Compound & Space group & Method & Remark & Result \\
\hline
wurtzite BeO & - & DFT (r2SCAN) & signs depend on the cell's orientation & ions' part of the Pockels coefficient (r33) 1.24 pm/V; ions' part of the Pockels coefficient (r13) -0.62 pm/V; ions' part of the Pockels coefficient (r51) -0.43 pm/V \\
NaPO3NH3 & P63 & DFT (r2SCAN) & signs depend on the cell's orientation & ions' part of the Pockels coefficient (r51) 1.54 pm/V; ions' part of the Pockels coefficient (r13) 1.10 pm/V; ions' part of the Pockels coefficient (r33) 0.52 pm/V; ions' part of the Pockels coefficient (r41) -0.01 pm/V \\
Ba2HfTiO6 & P4mm & DFT (r2SCAN) & signs depend on the cell's orientation & ions' part of the Pockels coefficient (r51) 9.75 pm/V; ions' part of the Pockels coefficient (r33) 4.06 pm/V; ions' part of the Pockels coefficient (r13) 2.59 pm/V \\
CaYAsSe & #160 & r2SCAN and r2SCAN+rVV10 & signs depend on the cell's orientation & ions' part of the Pockels coefficient (r22) -0.01 pm/V; ions' part of the Pockels coefficient (r13) -1.71 pm/V; ions' part of the Pockels coefficient (r33) -0.82 pm/V; ions' part of the Pockels coefficient (r51) -0.79 pm/V \\
strontium tungsten nitride (SrWN$_3$) & #1 & DFT (r2SCAN) & signs depend on the cell's orientation & ions' part of the Pockels coefficient (r11) -9.87 pm/V; ions' part of the Pockels coefficient (r33) 6.45 pm/V; ions' part of the Pockels coefficient (r13) 2.94 pm/V; ions' part of the Pockels coefficient (r51) 1.92 pm/V; ions' part of the Pockels coefficient (r32) 2.57 pm/V; ions' part of the Pockels coefficient (r53) 0.22 pm/V \\
CaMgSi$_2$P$_4$ & #82 & DFT (r2SCAN) & signs depend on the cell's orientation & ions' part of the Pockels coefficient (r63) -0.52 pm/V; ions' part of the Pockels coefficient (r41) 0.45 pm/V; ions' part of the Pockels coefficient (r51) 0.07 pm/V; ions' part of the Pockels coefficient (r13) -0.55 pm/V \\
NaAlP$_2$S$_6$ & #43 & DFT (r2SCAN) & signs depend on the cell's orientation & ions' part of the Pockels coefficient (r13) 0.20 pm/V; ions' part of the Pockels coefficient (r33) -0.27 pm/V; ions' part of the Pockels coefficient (r23) 0.83 pm/V; ions' part of the Pockels coefficient (r51) 0.06 pm/V; ions' part of the Pockels coefficient (r42) 0.10 pm/V \\
SbO$_2$F & #9 & DFT (r2SCAN) & signs depend on the cell's orientation & ions' part of the Pockels coefficient (r31) -0.30 pm/V; ions' part of the Pockels coefficient (r11) -0.16 pm/V; ions' part of the Pockels coefficient (r33) -0.06 pm/V; ions' part of the Pockels coefficient (r53) 0.60 pm/V; ions' part of the Pockels coefficient (r21) -0.35 pm/V; ions' part of the Pockels coefficient (r62) 1.02 pm/V \\
ordered InTe$_{0.5}$S$_{2.5}$ & #1 & r2SCAN and r2SCAN+rVV10 & signs depend on the cell's orientation & ions' part of the Pockels coefficient (r13) 4.37 pm/V; ions' part of the Pockels coefficient (r31) 4.07 pm/V; ions' part of the Pockels coefficient (r53) 3.86 pm/V; ions' part of the Pockels coefficient (r33) -2.26 pm/V; ions' part of the Pockels coefficient (r11) 1.21 pm/V; ions' part of the Pockels coefficient (r23) 1.27 pm/V \\
Li8SiO6 & P63cm & DFT (r2SCAN) & signs depend on the cell's orientation & ions' part of the Pockels coefficient (r33) 1.15 pm/V; ions' part of the Pockels coefficient (r13) -0.53 pm/V; ions' part of the Pockels coefficient (r51) -0.26 pm/V \\
Ag$_2$HgSiS$_4$ & #121 & DFT (r2SCAN) & signs depend on the cell's orientation & ions' part of the Pockels coefficient (r63) 3.98 pm/V; ions' part of the Pockels coefficient (r41) 3.54 pm/V \\
ordered CuGaSe$_{0.5}$S$_{1.5}$ & #5 & DFT (r2SCAN) & signs depend on the cell's orientation & ions' part of the Pockels coefficient (r43) -0.57 pm/V; ions' part of the Pockels coefficient (r32) -0.55 pm/V; ions' part of the Pockels coefficient (r63) -0.52 pm/V; ions' part of the Pockels coefficient (r52) -0.48 pm/V; ions' part of the Pockels coefficient (r41) -0.41 pm/V; ions' part of the Pockels coefficient (r12) 0.79 pm/V \\